Simulation summary

| compound | symmetry | case | functional | remark | result |
|---|---|---|---|---|---|
| GdCu2Si2 | I4/mmm, tetragonal | (100) surface, film thickness 4.0 Å | DFT (r2SCAN) | - | magnetic moment 1.42 μB/atom |
| Ga4Al4N7P | Cm, monoclinic | - | DFT (r2SCAN) | - | lattice constant a 21.73 Å; lattice constant b 3.230 Å; lattice constant c 5.600 Å |
| CaMgGa2Al | - | (100) film, about 11 Å thick | DFT-PBEsol | - | density of states within about 0.2 eV of the Fermi level 0.420 states/eV per atom |
| Fe8Ga | Immm | - | PET-OMat-S (machine-learned potential) | - | volume 11.7 Å³/atom |
| YPdAs | Pnma, orthorhombic | (100) surface, film thickness 13.9 Å | HISS+SOC | - | computed band gap 0.00 eV |
| Ru4FeGa5 | P4/mmm, tetragonal | (110) surface, film thickness 8.4 Å | HSE03 | doubtful: it includes the strain energy of another functional's geometry | surface energy 1.59 J/m2 |
| Ca2AgGa3Al4 | C222, orthorhombic | Ga-site Hg (4-fold site), 1-in-9 replacement | DFT-PBEsol | doubtful: it relaxed to a cell whose proportions differ from the given one's by over 8% | substitution energy 0.18 eV |
| CaZn4Al2 | I4/mmm, tetragonal | (101) surface, film thickness 8.2 Å | optB88-vdW | - | work function 4.53 eV |
| Rb2CuAuCl6 | I4/mmm, tetragonal | - | DFT (r2SCAN) | - | volume 26.6 Å³/atom |
| NiF3 | R-3, rhombohedral | (11-20) surface, film thickness 7.2 Å | DFT (r2SCAN) | - | electron affinity 8.75 eV |
| Fe2PdB2 | P4/mbm | - | DFT-PBEsol | - | transverse speed of sound in a polycrystal 3.300 km/s; elastic Debye temperature 523.7 K |
| Ag5Al7 | Pm | - | hybrid DFT (HSE06) | - | density of states within about 0.4 eV of the Fermi level 0.217 states/eV per atom |
| ordered Pt3Si0.25Ge0.75 | P-42m, tetragonal | - | hybrid DFT (HSE06) | doubtful: the cell and its end members may not have kept one structure | energy of mixing from Pt3Ge and Pt3Si in the I4/mcm structure 2.767 meV/atom |
| MnAu4Ag | P4/mmm, tetragonal | (101) surface, film thickness 9.4 Å | vdW-DF-C09 | not the ground state | work function 4.61 eV |
| RhAuCuZn | F-43m, cubic | (110) surface, film thickness 6.4 Å | hybrid DFT (HSE06) | doubtful: it includes the strain energy of another functional's geometry | surface energy 1.44 J/m2 |
| FeCo3Si4 | R3, rhombohedral | Si-site Ge (next to 6 Co, 1 Fe and 6 Si), 1-in-16 replacement | hybrid DFT (HSE06) | doubtful | net spin moment of the cell 12 μB |